Crystal, Space group, System, Functional, Remark, Result
monoclinic HfO2, P21/c, (Sr(Hf) + Mg(Hf)) complex, r²SCAN, the host may rearrange around Mg_Hf–Sr_Hf(-2); Mg_Hf–Sr_Hf(-4) may not be converged, transition level above valence band (-2/-4) 1.47 eV
c-BN, -, (H(i) + O(N)) complex, r²SCAN, -, transition level above valence band (+2/0) 1.92 eV
monoclinic ZrO2, P21/c, N on O's site next to a vacancy of O, HSE, N_O–v_O(+6) may not be converged, transition level above valence band (+6/+4) 1.28 eV; transition level below conduction band (+6/+4) 3.92 eV
Ba2B4Se13, P21/c, "point defect I(Se), site 4e at 0.46 0.23 0.94", r2SCAN with HSE06 band edges, -, transition level above valence band (+1/0) 0.77 eV; transition level below conduction band (+1/0) 1.48 eV; transition level above valence band (0/-1) 0.97 eV; transition level below conduction band (0/-1) 1.28 eV
MgSeO3, Pnma, "point defect F(O), site 8d at 0.18 0.08 0.36", HSE, -, transition level above valence band (+1/0) 2.44 eV; transition level below conduction band (+1/0) 3.18 eV; transition level above valence band (0/-1) 3.66 eV; transition level below conduction band (0/-1) 1.95 eV
c-Si, -, (Al(Si) + Al(Si)) complex, r²SCAN, -, transition level above valence band (0/-1) 0.24 eV; transition level above valence band (-1/-2) 0.83 eV
SrBe3O4, P-62c, "point defect C(O), site 2d at 2/3 1/3 0.25", r2SCAN with HSE06 band edges, further charges may be stable, transition level above valence band (+4/+3) 0.99 eV; transition level below conduction band (+4/+3) 4.73 eV; transition level above valence band (+3/+2) 1.65 eV; transition level below conduction band (+3/+2) 4.07 eV; transition level above valence band (+2/+1) 1.89 eV; transition level below conduction band (+2/+1) 3.83 eV
Be2PN3, Cmc21, point defect Cu(i), HSE, -, transition level above valence band (+2/+1) 0.88 eV; transition level below conduction band (+2/+1) 5.45 eV